Computed values

| crystal | space group | functional | lowest optical phonon at the zone centre (negative if imaginary) [cm⁻¹] |
|---|---|---|---|
| PtV2S4Se2 | C2/m | rVV10 | 75.23 |